{"compound": "FePSe", "space_group": "#14", "system": "(010) slab, terminated by PSe over Fe, from the bulk band edges", "method": "DFT (r2SCAN)", "electron affinity χ [eV]": 4.74}
{"compound": "NbMo4", "space_group": "#12", "system": "(100) slab, terminated by Nb over Mo", "method": "DFT (r2SCAN)", "electron work function [eV]": 3.57}
{"compound": "Sr4Ta2O9", "space_group": "#176", "system": "vacancy on the O sublattice (VO), 12i site at (0.08, 0.35, 0.6), under the growth conditions most favorable for the defect", "method": "r²SCAN with HSE06 band edges", "defect formation energy at mid-gap [eV]": 0.06}
{"compound": "Mg0.886Cd0.114Se", "space_group": "#186", "system": "random-alloy phase", "method": "hybrid DFT (HSE06)", "calculated E_g^SOC [eV]": 3.26, "calculated band gap bowing parameter [eV]": 0.86}